{"compound": "GdDyCu2O4", "space_group": "P-3m1", "method": "r2SCAN shifted to the HSE06 gap", "long-wavelength refractive index": 2.08, "optical dielectric constant": 4.33, "refractive index at 589 nm": 2.17, "Δn(λ → ∞)": 0.140, "birefringence at 589 nm": 0.180, "Abbe value": 16}
{"compound": "orthorhombic Sr2Pd3In5", "space_group": "Cmc2_1", "method": "r2SCAN", "ρ × λ (worst axis) [×10⁻¹⁶ Ω m²]": 42.7}
{"compound": "Y2NiPdAl4", "space_group": "Amm2", "method": "r2SCAN", "real relative permittivity (n² − k²) at 633 nm": -3.2, "imaginary permittivity ε″ at 633 nm": 20}
{"compound": "tetragonal Ta5W4Pt", "space_group": "P4/mmm", "method": "r2SCAN", "intensity reflection coefficient at 450 nm [%]": 50, "intensity reflection coefficient at 550 nm [%]": 55, "intensity reflection coefficient at 633 nm [%]": 60, "intensity reflection coefficient at 650 nm [%]": 60}
{"compound": "triclinic Cu2NbV3(PO4)6", "space_group": "P1", "method": "r2SCAN+U", "N_V (300 K) [cm^-3]": 1.1e+21, "ΔE to next VB (same spin) [eV]": 0.22, "separation of the valence-band edges of the two spin channels [eV]": 1.08}
{"compound": "hexagonal W2Mn3Fe", "space_group": "P6_3/mmc", "method": "r2SCAN", "density of states at the Fermi level with spin-orbit coupling [per eV per atom]": 0.61, "spin-orbit-corrected cohesive energy E_coh [eV per atom]": 4.79}
{"compound": "monoclinic Rb3ScS3", "space_group": "C2/m", "method": "r2SCAN+rVV10", "enthalpy of formation [eV per atom]": -1.69}
{"compound": "orthorhombic Np2ClF6", "space_group": "Immm", "method": "r2SCAN", "magnetic moment [μ_B/atom]": 0.78}
{"compound": "trigonal CsKBiF6", "space_group": "P-31c", "method": "r2SCAN", "K NQCC (absolute value) [MHz]": 2.58, "highest K NQR frequency [MHz]": 1.29, "EFG V_zz (Bi) [×10²¹ V/m²]": 6.31, "EFG asymmetry (Bi)": 0.00, "Bi NQCC (absolute value) [MHz]": 64.3, "highest Bi NQR frequency [MHz]": 10.7}
{"compound": "triclinic C20H16Cl2N2O4Zn2", "space_group": "P-1", "method": "r2SCAN+rVV10", "hydrostatic pressure coefficient of the energy gap [meV/GPa]": -143, "computed slope of E_g versus the natural logarithm of volume [eV]": 2.08, "computed direct band gap deformation potential ∂E_g,dir/∂ln V [eV]": 1.66, "bulk modulus [GPa]": 14.5}
{"compound": "Ba2Sn2Sb2As", "space_group": "C2/m", "method": "r2SCAN+rVV10", "interband imaginary permittivity ε″ at 3 eV": 17, "interband imaginary permittivity ε″ at 5 eV": 6.9}
{"compound": "Cu2CoGeSe4", "space_group": "I-42m", "method": "r2SCAN shifted to the HSE06 gap", "long-wavelength refractive index": 3.25, "optical dielectric constant": 10.5, "refractive index at 589 nm": 3.71, "Δn(λ → ∞)": 0.140, "birefringence at 589 nm": 0.911, "E_onset (direct absorption, α = 1/μm) [eV]": 1.41}
{"compound": "orthorhombic ScSnSe3", "space_group": "Cmc2_1", "method": "r2SCAN+rVV10", "real relative permittivity (n² − k²) at 633 nm": 13, "imaginary permittivity ε″ at 633 nm": 6.1}
{"compound": "monoclinic HgNp2Br8", "space_group": "C2/m", "method": "r2SCAN+rVV10", "ΔE to next VB (same spin) [eV]": 0.10}
{"compound": "tetragonal HfZr4N5", "space_group": "I4/m", "method": "r2SCAN", "volume-normalized absorption cross section of a small nanosphere in water (400–700 nm) [μm²/μm³]": 71, "volume-normalized absorption cross section of a small nanosphere in water (700–1350 nm) [μm²/μm³]": 0.57}
{"compound": "tetragonal Sc2Pt2Ag", "space_group": "P4/mbm", "method": "r2SCAN", "B_0 [GPa]": 126}
{"compound": "monoclinic C5H12ClGaO", "space_group": "P2_1/c", "method": "r2SCAN+rVV10", "cell volume per atom [Å^3/atom]": 10.2}
{"compound": "monoclinic Ag5Te2Se2", "space_group": "C2/m", "method": "r2SCAN+rVV10", "avg. Im ε_inter for λ from 800 to 2500 nm": 13}
{"compound": "monoclinic Na2In2S3", "space_group": "C2/m", "method": "r2SCAN shifted to the HSE06 gap", "computed excess of the optical onset over the energy gap [eV]": 0.08, "E_onset (direct absorption, α = 10/μm) [eV]": 3.41, "absorption coefficient at 589 nm from direct transitions [per μm]": 0.00, "η_max of an ideal 0.5 μm thick solar cell (direct transitions only) [%]": 13.4}
{"compound": "monoclinic C6H4CuN6O4", "space_group": "C2/m", "method": "r2SCAN+rVV10", "elastic constant C11 [GPa]": 26.1, "elastic constant C12 [GPa]": 18.1, "elastic constant C13 [GPa]": 9.9, "elastic constant C22 [GPa]": 57.5, "elastic constant C23 [GPa]": 21.2, "elastic constant C33 [GPa]": 45.1}
{"compound": "monoclinic Ga2SnI8", "space_group": "C2/m", "method": "r2SCAN+rVV10", "enthalpy of formation [eV per atom]": -0.53}
{"compound": "Pb2MoO5", "space_group": "C2/m", "method": "r2SCAN", "number of 6s electrons per lead atom in filled states": 1.8, "normalized first moment of the occupied Pb 6s projected density of states about the VBM [eV]": -5.35, "number of 6p electrons per lead atom in filled states": 0.9, "normalized first moment of the occupied Pb 6p projected density of states about the VBM [eV]": -2.73, "number of 4d electrons per molybdenum atom in filled states": 3.5, "normalized first moment of the occupied Mo 4d projected density of states about the VBM [eV]": -4.39}
{"compound": "orthorhombic RbB3O5", "space_group": "P2_12_12_1", "method": "r2SCAN", "elastic constant C11 [GPa]": 21.9, "elastic constant C12 [GPa]": 11.8, "elastic constant C13 [GPa]": 20.2, "elastic constant C22 [GPa]": 65.3, "elastic constant C23 [GPa]": 21.9, "elastic constant C33 [GPa]": 124}
{"compound": "3C-SiC", "method": "r2SCAN", "ΔE(VB1–VB2) [eV]": 0.00}